First-principles data

DFT (PBEsol) predicts that the band of the antisymmetric Si-H stretch of SiH2 bonded to two Si (one mode per cell) at the reacting site after the step Si2H6(g) → Si2H5* + H* (at two neighbouring top atoms (bare Si and bare Si)) on Si(111) with adsorbed H covering the rest of the surface (1.2 nm² supercell) (remark: not checked against measurements; the product may have lower forms) has an I_IR per cell (E ⊥ surface) of 0.0 km/mol.

DFT (PBEsol) predicts that the band of the wag of CH2 bonded to two C (mixed with the C-C stretch of CH bonded to two C and Ru; bend of CH bonded to two C and Ru; one mode per cell) at the reacting site before the step O-Ru(EtCp)* + N2H4 → O-Ru(NHNH2)* + EtCpH (earlier: Ru(EtCp)(dmpd) binds at O-H and loses dmpd as Hdmpd; dmpd = 2,4-dimethylpentadienyl) on α-cristobalite SiO2(101) slab bearing 4.9 single silanols (≡Si-OH) per square nanometer of surface (1.6 nm² supercell) (remark: not checked against measurements; another conformer than in r2SCAN+rVV10) has an I_IR per cell (E ⊥ surface) of 1.6 km/mol.

r2SCAN+rVV10 gives the band of the O-H stretch of weakly hydrogen-bonded OH bonded to Mo and Si (2 modes per cell) at the reacting site after the step O-H* + MoO2Cl2 → O-MoO2Cl* + HCl on OH-functionalized 4H-SiC(0001) with one group per top-layer Si atom (1.0 nm² supercell) (remark: not checked against measurements; an idealized termination; the product may have lower forms) an I_IR per cell (E ⊥ surface) of 22 km/mol.

rev-vdW-DF2 predicts that the band of the bend of OH bonded to Ga and In (mixed with the antisymmetric deformation of SiH3 bonded to O; the higher in wavenumber of 2 such; 2 modes per cell) at the reacting site before the step O-H* + O-SiH3* → (O)2SiH2* + H2 (earlier: SiH3(NiPr2) binds at O-H and loses NiPr2 as HNiPr2) on amorphous InGaZnO4 slab bearing 6.9 OH per square nanometer of surface (1.2 nm² supercell) (remark: not checked against measurements; one small patch, and a learned potential made the glass) has an I_IR per cell (E ⊥ surface) of 23 km/mol.

r2SCAN+rVV10 predicts that the band of the scissor of AsH2 bonded to Ge (one mode per cell) at the reacting site after the step AsH3(g) → AsH2* + H* (at two bonded surface atoms (bare Ge and bare Ge)) on otherwise H-covered Ge(110) (1.4 nm² cell) (remark: not checked against measurements; the product may have lower forms) has an I_IR per cell (E ⊥ surface) of 0.0 km/mol.

DFT (PBEsol) predicts that the band of the symmetric C-H stretch of CH3 bonded to N (2 modes per cell) at the reacting site after the step N-Hf(NH2)(NMe2)2* + NH3 → N-Hf(NH2)2(NMe2)* + HNMe2 (earlier: Hf(NMe2)4 binds at N-H and loses NMe2 as HNMe2, then NH3 replaces the grafted group's NMe2 with NH2, releasing HNMe2) on β-Si3N4(0001) with 6.0 NH2 and 6.0 NH per nm² (1.5 nm² cell) (remark: not checked against measurements; another conformer than in r2SCAN+rVV10; the product may have lower forms; rough, from few k-points) has an in-plane infrared intensity I_x + I_y per cell of 340 km/mol.

rev-vdW-DF2 predicts that the band of the Hf-Cl stretch of Cl bonded to Hf and W (mixed with the W-O stretch of O bonded to Hf and two W; one mode per cell) at the reacting site after the step HfCl4 → HfCl3* + Cl* on W(110) covered by half a monolayer of O in 3-fold hollow sites with (2×1) periodicity (1.1 nm² supercell) (remark: not checked against measurements; the product may have lower forms) has an I_IR per cell (E ⊥ surface) of 1.5 km/mol.

r2SCAN+rVV10 gives the band of the Al-O stretch of O bonded to Al and Mo (mixed with the Mo-O stretch of O bonded to Al and Mo; the lower in wavenumber of 2 such; one mode per cell) at the reacting site after the step MoO2Cl2 → MoO2Cl* + Cl* on pristine Al(111) slab (1.1 nm² supercell) (remark: not checked against measurements; this method's intensities are noisy here, and weak ones by twofold or more; the product may have lower forms) an I_IR per cell (E ⊥ surface) of 0.8 km/mol.

rev-vdW-DF2 predicts that the band of the rock of CH3 bonded to Al and Ru (the higher in wavenumber of 2 such; one mode per cell) at the reacting site after the step AlMe3 → AlMe2* + Me* on Ru(0001), with a quarter layer of O in hcp hollows (2×2) (1.0 nm² supercell) (remark: not checked against measurements; the product may have lower forms) has an I_IR per cell (E ⊥ surface) of 0.1 km/mol.

rev-vdW-DF2 gives the band of the bend of CH bonded to two C and two Ta (mixed with the C-C stretch of CH bonded to two C and two Ta; the 7th highest in wavenumber of 9 such; one mode per cell) at the reacting site after the step RuCp2 → Ru(C5H5)* + C5H5* on pristine Ta(110) slab (1.2 nm² supercell) (remark: not checked against measurements; the product may have lower forms) an I_IR per cell (E ⊥ surface) of 0.6 km/mol.

r2SCAN+rVV10 predicts that the band of the umbrella of CH3 bonded to three Rh (one mode per cell) at the reacting site after the step InMe3 → InMe2* + Me* on pristine Rh(111) slab (1.0 nm² supercell) (remark: not checked against measurements; the product may have lower forms) has an I_IR per cell (E ⊥ surface) of 7.1 km/mol.

DFT (PBEsol) predicts that the band of the Hf-O stretch of O bonded to C and Hf (mixed with the motion of the slab's own bonds; skeletal bend at Al bonded to six O; 2 modes per cell) at the reacting site after the step O-H* + Hf(OMe)4 → O-Hf(OMe)3* + MeOH on hydroxylated α-Al2O3(0001), with 15.3 bridging OH per nm² (1.4 nm² cell) (remark: not checked against measurements; the product may have lower forms; less sure, as it couples to atoms that were held) has an I_IR per cell (E ⊥ surface) of 14 km/mol.

rev-vdW-DF2 predicts that the band of the bend of IrH bonded to 9 Ir (the higher in wavenumber of 2 such; one mode per cell) at the reacting site after the step H2O → OH* + H* (H2O dissociates at a bond to H) on pristine Ir(111) slab (1.0 nm² supercell) (remark: not checked against measurements; the product may have lower forms) has an I_IR per cell (E ⊥ surface) of 2.6 km/mol.

rev-vdW-DF2 predicts that the band of the antisymmetric deformation of CH3 bonded to three Mo (2 modes per cell) at the reacting site after the step AlMe3 → AlMe2* + Me* on pristine Mo(110) slab (1.1 nm² supercell) (remark: not checked against measurements; the product may have lower forms) has an I_IR per cell (E ⊥ surface) of 1.9 km/mol.

rev-vdW-DF2 gives the band of the bend of CH bonded to two C (the 5th highest in wavenumber of 8 such; 2 modes per cell) at the reacting site after the step aniline → NHPh* + H* (aniline dissociates at a bond to H) on pristine Cu(111) slab (0.9 nm² supercell) (remark: not checked against measurements; the product may have lower forms) an I_IR per cell (E ⊥ surface) of 0.1 km/mol.

r2SCAN+rVV10 predicts that the band of the bend of OH bonded to three Ti (4 modes per cell) at the reacting site after the step O-H* + MoO2Cl2 → O-MoO2Cl* + HCl on TiN(111) with one monolayer of O continuing the lattice at the next N sites, every third O carrying H (0.9 nm² supercell) (remark: not checked against measurements; an idealized termination; the product may have lower forms) has an I_IR per cell (E ⊥ surface) of 16 km/mol.